DFT results

Compound & Case & Functional & Remark & ΔE$_{B}$(Ga 2p) with respect to the pristine-film Ga average [eV] \\
\hline
Ga-Zn-O in the amorphous phase (Ga:Zn at. ratio 1:1) & Ga atom (neighbours O at 1.86, 1.88 and 1.89 Å; H at 1.56 Å; nearest metal Ga at 3.03 Å; 1.56 Å from the defect) at an O vacancy holding one H (charge -1; as H on metal; the missing O was bonded to 2 Ga and 1 Zn; nearest metals Ga at 1.7 Å, Ga at 2.0 Å, Zn at 2.2 Å, Ga at 3.6 Å and Ga at 3.6 Å) & r²SCAN ΔSCF & not checked against measurements; a learned potential made the glass; metals trap two of the electrons; without the cell's charged background, about 0.2 eV higher per unit of positive charge & -0.22 \\
amorphous Ga-Zn oxide (Ga:Zn = 5:1) & Ga atom (neighbours O at 1.85, 1.90 and 1.92 Å; H at 1.53 Å; nearest metal Zn at 2.90 Å; 1.53 Å from the defect) at an O vacancy holding two H (charge +2; as one H on metal and a hydroxyl; the missing O was bonded to 3 Ga; nearest metals Ga at 1.6 Å, Ga at 2.6 Å, Ga at 3.0 Å, Ga at 3.3 Å and Ga at 3.3 Å) & HSE06 ΔSCF on r²SCAN geometries & not checked against measurements; a learned potential made the glass; without the cell's charged background, about 0.2 eV higher per unit of positive charge & 0.19 \\